Simulation summary

Calculations on Ti(i) in 4H-carborundum (net spin moment: 0 μB for charge +4, 1 μB for charge +3) with DD-r2SCAN + one-dimensional multiphonon theory with HSE06 coupling (remark: an unsure charge correction; the repulsion is overstated; depends on where the coupling is taken; such values missed their lab check badly, and real capture can be far faster) yield a hole capture cross-section σp at 300 K via direct multiphonon emission, defect charge q = +3 before capture of 3.2e-22 cm².

With r²SCAN, we obtain for a Zn atom (bonded to 4 O; 2.45 Å from the defect) at interstitial H (charge -1; as a hydroxyl; nearest metals Zn at 2.4 Å, Ga at 2.5 Å, Zn at 2.6 Å, Ga at 2.7 Å and Zn at 2.7 Å) in amorphous In-Ga-Zn oxide (In:Ga:Zn = 1:2:1) (remark: not checked against measurements; a learned potential made the glass; it may ionize in a larger cell; metals trap two of the electrons, and in HSE06 such forms are almost never as stable as charge +1; without the cell's charged background, about 0.2 eV higher per unit of positive charge; with the core hole its sign may differ) an initial-state Zn 1s core-level shift (CLS) from the mean Zn binding energy in the defect-free film of -0.13 eV and an initial-state ΔBE(Zn 1s) vs. the same atom without the defect of -0.06 eV.

With transition-state theory on r2SCAN+rVV10, we obtain for one He atom in Si28B6P4O75 model of BPSG with three B and two P for every 14 Si (at one cell's bottleneck, in a ring of 5 Si, 3 B, 1 P and 9 O atoms, centred 1.91 Å from the nearest atom of the undisturbed glass, closest contact He to B 2.22 Å) (remark: not checked against measurements; the glass is a bond-switching model; uncertain by an order of magnitude or more; a real film may be far more permeable) a log10 of that cell's dilute-gas permeability in mol/(m s Pa) at 25 °C of -19.2, a log10 of that cell's dilute-gas permeability in mol/(m s Pa) at 200 °C of -17.0, a log10 of that cell's dilute-gas permeability in mol/(m s Pa) at 400 °C of -15.8 and a log10 of that cell's dilute-gas permeability in mol/(m s Pa) at 900 °C of -14.6.

With r2SCAN + transition-state theory with a kT/h prefactor, we obtain for oxygen vacancy near the Si4O5N2/Si(001) interface (0.3 Å into the amorphous Si4O5N2 from interface 1, total charge +1, reaction: Si-H-Si → Si-Si + H on a nearby anion) (remark: one path at one site in one model; an end point may not be fully relaxed; more than one step, with one saddle converged; the products have a lower arrangement; not checked against measurements) a base-10 logarithm of the reverse rate constant (s⁻¹) including zero-point energy at 125 °C of 10.2 and a base-10 logarithm of the reverse rate constant (s⁻¹) including zero-point energy at 400 °C of 11.5.

Calculations on Al(i) in h-boron nitride (P6_3/mmc) with DD-RSH-CAM yield a r_min(Al–N), charge state q = +3 of 2.07 Å, a r_min(Al–N), charge state q = +1 of 2.52 Å, a r_min(Al–N), charge state q = 0 of 2.12 Å and a r_min(Al–B), charge state q = -1 of 2.01 Å.

Calculations on Fe on Si's site in α-quartz SiO2 (P3221) (charge 0, spin 2, about C2 symmetry, nucleus: Si with 4 O at 1.61 to 1.62 Å, 3.13 Å from the atom with the most spin, mean of 2 alike) with PBEsol on HSE06 geometries (remark: the isotropic part lacks core polarization) yield a Fermi-contact hyperfine coupling a for silicon-29 of -8.15 MHz and an anisotropic part b of the silicon-29 hyperfine interaction (where A∥ = a + 2b) of -0.95 MHz.

With r2SCAN-D4/SMD//B3LYP-D4 with 12 explicit outer waters, we obtain for the aqueous equilibrium CH2N4 ⇌ CHN4⁻ + H⁺ (ligand, in any protonation state: tetrazolate) (remark: the method's mean absolute error on like measurements is 2.0 log units) a negative base-10 logarithm of the acid dissociation constant at 25 °C of 3.2.

Calculations on CoCp(CO)2 adsorbed on Co(0001) with rev-vdW-DF2 yield a shortest Co-Co bond length at the adsorbate/surface interface of 2.47 Å, a shortest adsorbate-to-substrate C–Co bond distance of 1.97 Å, a shortest adsorbate-to-substrate O–Co bond distance of 2.09 Å, a longest Co–C bond in the adsorbed species of 2.12 Å, a length of the longest C-C bond within the adsorbed species of 1.43 Å and a C–O bond distance in the adsorbate of 1.25 Å.

With GGA-PBEsol, we obtain for Pca2₁ HfO2 (single-domain (111) epitaxial film at 0% in-plane biaxial strain, 1 ∥ long axis, 3 ∥ polarization defined relative to the fluorite phase) (remark: not checked against measurements) an effective piezoelectric coefficient d33,f of a clamped film along the film normal of -1.74 pm/V.

Calculations on the gas-phase negative-ion formation process RhCl + e⁻ → Cl⁻ + Rh with B2GP-PLYP-D3(BJ)//ωB97X-D3(BJ) (remark: not checked against measurements; a ground state's spin is unsure; an atom's spin-orbit lowering may be too small) yield a 0 K thermochemical threshold energy of -0.04 eV.

With ωB97M-V//ωB97X-D3(BJ), we obtain for an intermediate of the gas-phase reaction HN(CH3)2 + Si(OH)3(Si(OH)3) → SiH(OH)3 + Si(OH)3(N(CH3)2) (singlet, whose only reacting bonds are the old H-N and the new Si-N; second reactant: a molecular model of an oxygen vacancy, which is an Si-Si bond; surface modeled: silica) (remark: not checked against measurements) a ΔH_298 with respect to the isolated reactants of 19.1 kJ/mol.

With HISS, we obtain for an interstitially incorporated O2 molecule in amorphous indium-zinc oxide (In:Zn molar ratio of 5:1) (site beside a cavity, triplet O2 when q = 0, metal-bonded through only one O, O–In bond length 2.46 Å) (remark: a learned potential made the glass; not checked against measurements, and a related check on crystals missed; one site in one model) a (0/-2) level's depth below the conduction band minimum of 0.75 eV, a (0/-1) level's depth below the conduction band minimum of 1.13 eV and a (-1/-2) level's depth below the conduction band minimum of 0.36 eV.

With PBEsol (partly with r2SCAN force constants) + T-matrix and Boltzmann transport, we obtain for interstitial H in wurtzite BeO (P63mc) (charge +1, no free-carrier scattering, averaged over directions) (remark: the same calculation in r2SCAN missed its lab check on dopants that give free carriers; the defect's scattering is probably a little low; rough, as an atom is too loosely held to be harmonic) a defect density required to reduce the lattice thermal conductivity by 10% at 300 K of 5.5e+18 cm⁻³ and a defect density required to reduce the lattice thermal conductivity by 50% at 300 K of 8.6e+19 cm⁻³.

Calculations on one Ne atom in amorphous ZrO2 (at one cell's bottleneck, in a ring of 5 Zr and 5 O atoms, centred 1.61 Å from the nearest atom of the undisturbed glass, closest contact Ne to O 2.12 Å, at the transition state) with r2SCAN+rVV10 (remark: a learned potential made the glass; bonds of the glass change) yield a rigid-host harmonic ω_max of the guest of 440 cm⁻¹ and a 2nd highest harmonic eigenfrequency of the guest with the glass immobilised of 340 cm⁻¹.

With r2SCAN+rVV10//rev-vdW-DF2, we obtain for the step from cyclo[CH(O)CH2CH2CHCHCH]* and O* (initial state) to cyclo[CCHCH(O)CH2CH2CH]* and OH* (final state) on the Ru(0001) facet (remark: not checked against measurements) a reaction energy E_rxn, non-interacting separate adsorbates of 0.84 eV.

With ωB97M-V//r2SCAN+rVV10, we obtain for AlN(10-10) with one NH2 on each top Al and one H on each top N, with adsorbed HCl (coverage 1.08 per nm², reacted: split into Cl (unbound) and H (on N), 1 Cl-H bond opened) (remark: not checked against measurements; other products may be lower) a reaction energy for chemisorption from the gas, with reaction at the surface (negative = exothermic) of -1.43 eV.

With ωB97M-V/SMD//B3LYP-D4, we obtain for the intermediate in the aqueous oxidation of the Si-H bond of Si(OH)-H on an edge of a ten-atom cage cut from silicon and capped with H, as on a (100) face (a cluster model of silicon) by peracetic acid (3 further explicit waters, etchant at 1 mol/L, multistep oxidation; at this point: adduct) a Wiberg index of the scissile Si–H bond to the leaving group of 0.93, a charge of the central Si in Knizia's intrinsic atomic orbital scheme of 0.64 e and a leaving H atom charge (IAO) of -0.12 e.

With harmonic transition-state theory on r2SCAN+rVV10//rev-vdW-DF2, we obtain for *SiH2CH3 → *SiHCH3 + *H on NbSi2(10-12) (Si-terminated) (remark: the same calculation in rev-vdW-DF2 missed its lab check on barriers; further bonds break past the saddle) a lg(k_fwd/s⁻¹) at 200 °C of 13.0, a lg(k_fwd/s⁻¹) at 300 °C of 13.1, a lg(k_fwd/s⁻¹) at 400 °C of 13.1 and a 300 °C reverse rate constant per site at unit coverages, log10(k/s⁻¹) of 9.2.

Calculations on a single In adatom on free-standing monolayer h-BN with one B monovacancy under 2% biaxial tensile strain with r2SCAN+rVV10 (remark: not checked against measurements) yield a penetration barrier through the sheet from the landing site of 0.71 eV.

Calculations on wurtzite Al0.83Sc0.17N with In on 4.17% of the cation sites (stress-free, one quasi-random Al38Sc8In2N48 cell) with r2SCAN+rVV10 (remark: this method missed its lab check) yield a kt^2 of 10.9 %.

With transition-state theory on ωB97M-V//r2SCAN+rVV10, we obtain for isopropoxodimethylaluminium adsorbed on amorphous Al2O3 with 7.2 OH per nm² (1.11 nm² cell) (remark: not checked against measurements; includes a surface proton's move; one patch of a glass that a learned potential made; the slab has a lower form) an Arrhenius desorption activation energy of the intact molecule at 250 °C of 2.58 eV, a log10 of the first-order rate constant for molecular desorption in s⁻¹ at 150 °C of -9.6, a log10 of the first-order rate constant for molecular desorption in s⁻¹ at 250 °C of -3.7, a log10 of the first-order rate constant for molecular desorption in s⁻¹ at 350 °C of 0.3 and a log10 of the first-order rate constant for molecular desorption in s⁻¹ at 450 °C of 3.2.

Calculations on gaseous Fe(CO)3(N2) (name: tricarbonyl(dinitrogen)iron) with ωB97M-V//ωB97X-D3(BJ) (remark: not checked against measurements; far from the other functionals; a ground state's spin is unsure) yield an adiabatic ionization energy (AIE) of 6.54 eV.

Calculations on Al in place of Hf paired with a vacancy of O at the 180° domain wall on (010) in polar orthorhombic (Pca21) Hf0.5Zr0.5O2 (with the tetragonal pattern reversed and the polar layers in register, which is locally Pbca, cations ordered in planes that alternate along c, charge +1, defect at (0, 0, 0) and (0.25, -0.25, -0.25) of the non-polar parent's cell, 3-fold O site, one defect per 53 Å² of wall, wall moving with oxygen crossing the cation plane) with r2SCAN on r2SCAN+rVV10 geometries (remark: not checked against measurements; a well on the path isn't counted; uncorrected for its images' field, which can attract the wall) yield a maximum cumulative energy rise as the domain wall passes the defect, easier direction of 0.982 eV and an overall barrier to wall passage through the defect, higher-barrier direction of 1.662 eV.

With r²SCAN, we obtain for an O atom (bonded to 2 In, 1 Ga and 1 Zn at 1.92 to 2.40 Å) in amorphous In-Ga-Zn oxide (In:Ga:Zn = 5:1:6) (defect-free, quenched sample 4) (remark: such values missed their lab check; a learned potential made the glass) a ¹⁷O C_Q of -2.65 MHz and a ηQ of 0.87.

With scalar-relativistic PBE0, we obtain for a neutral Cd atom interacting with a neutral I atom in vacuum (classical trajectories on the repulsive branch of the lowest potential curve found, at the stated c.m. energy) (remark: not checked against measurements) a diffusion cross section at 100 eV of 5.54 Å², a diffusion cross section at 300 eV of 3.62 Å², a diffusion cross section at 1000 eV of 2.06 Å² and a diffusion cross section at 3000 eV of 1.11 Å².

With binary-encounter-Bethe (BEB) theory on Hartree-Fock orbitals with an ωB97M-V threshold, we obtain for gaseous SO2Br (name: bromodioxosulfur) (remark: not checked against measurements) a Maxwellian electron-impact ionization rate coefficient at Te = 2 eV of 9.6e-17 m³/s, a Maxwellian electron-impact ionization rate coefficient at Te = 3 eV of 1e-15 m³/s, a Maxwellian electron-impact ionization rate coefficient at Te = 5 eV of 8.1e-15 m³/s and a Maxwellian electron-impact ionization rate coefficient at Te = 10 eV of 4.9e-14 m³/s.

Calculations on a ferroelectric o-phase (Pca21) ZrO2 (001) layer between two grounded Ru (0001) contacts (8 cation planes thick, hcp Ru strained to fit the film, abrupt single-domain model, polarization counted from cubic fluorite, planes counted from the interface that the polarization points away from) with r2SCAN+rVV10 (remark: not checked against measurements; the electrode is strained by up to 5.5%) yield an out-of-plane polar cation–anion displacement δz in cation plane 2 of 0.30 Å, an out-of-plane polar cation–anion displacement δz in cation plane 3 of 0.31 Å, an out-of-plane polar cation–anion displacement δz in cation plane 4 of 0.31 Å, an out-of-plane polar cation–anion displacement δz in cation plane 5 of 0.32 Å, an out-of-plane polar cation–anion displacement δz in cation plane 6 of 0.32 Å and an out-of-plane polar cation–anion displacement δz in cation plane 7 of 0.34 Å.

With r2SCAN molecular dynamics, we obtain for the recoil ejection of O from the surface of initially clean W(110) surface with O at a coverage of 7.1 × 10¹⁴ cm⁻² (single trajectory, topmost O bonded to 3 W atoms of the slab and given 7.773 eV of kinetic energy along the outward normal, 0.85 nm² supercell, T = 0 K) an upward displacement of the O atom at 5.77 fs of 0.54 Å, an upward displacement of the O atom at 12.93 fs of 1.06 Å, an upward displacement of the O atom at 23.18 fs of 1.58 Å, an upward displacement of the O atom at 34.53 fs of 2.02 Å and an upward displacement of the O atom at 51.78 fs of 2.53 Å.

Calculations on an O vacancy with added F near the interface of HfO2/SiO2 on Si0.75Ge0.25(001) strained to Si (0.1 Å inside the amorphous SiO2 layer, measured from interface 1 with the upper (001) face of Si0.75Ge0.25) with HSE (remark: one site in one model) yield a net spin moment of the cell at charge 0 of 1 μB, a minimum bond length at the F atom (F–Si bond), charge state 0 of 1.618 Å, an intrinsic atomic orbital (IAO) partial charge of F in charge state 0 of -0.55 e and a largest atomic Hirshfeld spin population, on Si, charge state 0 of 0.47 μB.

Calculations on an In atom (neighbours O at 2.12, 2.16, 2.16, 2.19, 2.29 and 2.39 Å; nearest metal Ga at 3.13 Å; 2.61 Å from the defect) at interstitial H (charge +1; as a hydroxyl; nearest metals In at 2.4 Å, In at 2.6 Å, In at 2.7 Å, In at 2.7 Å and Ga at 2.9 Å) in amorphous In-Ga mixed oxide with a molar In-to-Ga ratio of 2:1 with r²SCAN (remark: not checked against measurements; a learned potential made the glass; without the cell's charged background, about 0.2 eV higher per unit of positive charge; with the core hole its sign may differ) yield an initial-state In 1s core-level shift (CLS) from the mean In binding energy in the defect-free film of 0.34 eV and an initial-state ΔBE(In 1s) vs. the same atom without the defect of 0.36 eV.

With r²SCAN, we obtain for the intrinsic stacking fault on (111) in AlP (F-43m) a fault energy per unit area of 22.4 mJ/m² and an unrelaxed fault energy of 23.2 mJ/m².

With r2SCAN on HSE06 geometries, we obtain for Ge on Ga's site next to a vacancy of Ga in β-Ga2O3 (C2/m) (charge -1, spin 1/2, on the Ga site with 4 O at a mean 1.84 Å and the Ga site with 4 O at a mean 1.84 Å, about Cs symmetry, nucleus: Ga with 6 O at 1.91 to 2.12 Å, 2.01 Å from the atom with the most spin) (remark: this charge is never the stable one) a ⁶⁹Ga quadrupole coupling constant of 11.8 MHz and a net spin within the atom's Voronoi cell of -0.007 electrons.